Computed values

| compound | symmetry | functional | result |
|---|---|---|---|
| orthorhombic MgPtIr₂O₆ | Cmmm, orthorhombic | DFT (r2SCAN) | density ρ 10.34 g/cm3; cohesive energy Ec 5.05 eV/atom; density of states at the Fermi level 0.329 per eV per atom |
| trigonal LiScSe₂ | P3m1, trigonal | r²SCAN+rVV10 | density ρ 3.93 g/cm3; cohesive energy Ec 4.61 eV/atom |
| Sn2TeS | Pmc21 | DFT (PBE) | density ρ 5.44 g/cm3; signed distance to the hull of all other phases (positive above) 45 meV per atom; cohesive energy Ec 3.28 eV/atom |
| tetragonal YNi₂Si₂ | I4/mmm, tetragonal | DFT (r2SCAN) | density ρ 5.89 g/cm3; signed distance to the hull of all other phases (positive above) -60 meV per atom; cohesive energy Ec 5.43 eV/atom; density of states at the Fermi level 0.58 per eV per atom |